{"formula": "ordered In0.5Ga0.5Se", "sg": "R3m", "case": "two-dimensional structure, 2-layer stack", "xc": "r2SCAN+D4", "remark": "doubtful", "electron affinity [eV]": 4.59}
{"formula": "FeSi-type RhSn", "case": "(001)-oriented surface, 5.1 Å thick", "xc": "PBEsol", "E_vac − EF [eV]": 4.46}
{"formula": "GeSi8C3", "sg": "Cm", "case": "neutral Ge_C (site 1 of 3), relative to the pure elements, supercell of 36 atoms", "xc": "PBE", "formation energy [eV]": 0.06}
{"formula": "ordered Y2Se0.5S0.5Te2", "sg": "Imm2", "case": "(100)-oriented surface, 4.4 Å thick", "xc": "LDA", "mean nearest-neighbour distance [Å]": 2.818, "distance between the top and bottom atomic planes of the slab [Å]": 3.643, "shortest nearest-neighbor distance [Å]": 2.537}
{"formula": "WC-type VN", "sg": "P-6m2", "case": "(11-20) surface, 8.1 Å film", "xc": "PBEsol", "E_vac − EF [eV]": 4.15, "experiment": "VN (Fm-3m): work function = 2.75 eV (thermionic emission)"}
{"formula": "beta-Si3N4", "case": "O_N (site 1 of 2), site fraction 1/16", "xc": "PBE", "remark": "doubtful: it includes the strain energy of another functional's geometry", "substitutional energy [eV]": 1.03}
{"formula": "MnPSe3", "sg": "R-3", "case": "two-dimensional structure, 1-layer slab", "xc": "r2SCAN+rVV10", "remark": "not the ground state", "maximum site-projected spin moment [μ_B]": 4.367}
{"formula": "Al2CS", "sg": "R3m", "case": "(11-20)-oriented surface, 13.8 Å thick", "xc": "LDA", "electron affinity [eV]": 4.02}
{"formula": "tantalum manganese germanide TaMnGe4", "sg": "C2/m", "case": "(100)-oriented surface, 4.1 Å thick", "xc": "PBEsol", "magnetic moment per atom [μ_B/atom]": 0.46}
{"formula": "AgCuIn4", "sg": "I422", "case": "(100) surface, 13.7 Å film", "xc": "PBE", "average DOS within approximately ±0.2 eV of the Fermi level [states/eV per atom]": 0.450}
{"formula": "hafnium sulfide HfS2", "case": "two-dimensional structure", "xc": "PBEsol", "valence band maximum below the vacuum level [eV]": 6.31}
{"formula": "In2Al2S5O", "sg": "C2", "case": "(100)-oriented surface, 9.1 Å thick", "xc": "PBEsol", "valence band maximum below the vacuum level [eV]": 5.57}